compound  space group  functional  formation energy [eV per atom]
Ca2Pd3InGa4  P-4m2  r2SCAN  -0.66
V5WRu2  I4/mmm  r2SCAN  -0.30